First-principles data

| compound | symmetry | theory | result | experimental value |
|---|---|---|---|---|
| FeCr2O4 | I41/amd | r2SCAN+U | formation energy per atom -2.17 eV/atom | FeCr2O4 (chromite, Fd-3m): formation enthalpy -1444.7 kJ/mol (298 K) |
| Li2Gd | Fd-3m, #227 | GGA-PBE | formation energy per atom 0.09 eV/atom | - |
| Li3FeN2 | Ibam, #72 | GGA-PBE | average volume per atom 9.1 A^3/atom | - |
| FeOs2O6 | C2/m, #12 | r2SCAN+U | magnetization M 0.45 μB per atom | - |
| Re6BeB2 | Fddd, #70 | r²SCAN | shear modulus G 171 GPa; elastic modulus 446 GPa | - |
| Mg3As2Cl12 | P3 | r2SCAN+rVV10 | ν of the most intense IR absorption 251 1/cm; integrated molar absorption coefficient of the strongest IR line 1643 km/mol per formula unit; total integrated infrared absorption intensity per unit volume 7.57 km/mol per Å³; IR intensity ratio I_max/ΣI 51 %; ω_max(Γ) without LO-TO splitting 405 1/cm | - |
| Ga5As3Te3 | P1, #1 | GGA-PBE | theoretical minimum vertical gap between the valence and conduction bands 0.59 eV | - |
| Cs3GaPb4 | Cmcm, #63 | r²SCAN | magnetization M 0.00 μB per atom | - |